Simulation summary

PbSnSTe (space group Pmm2) by PET-OMAD-S (machine-learned potential) => enthalpy of formation -0.38 eV/atom